{"formula": "Mo-Zn compound Mo₃Zn", "sg": "Pm3̄n", "xc": "PBEsol", "Poisson's ratio from the Hill-averaged bulk and shear moduli": 0.300, "aggregate compressional wave velocity V_P [km s⁻¹]": 6.289, "S-wave velocity of the polycrystalline material [km s⁻¹]": 3.358, "Debye temperature from elastic constants [K]": 455.9}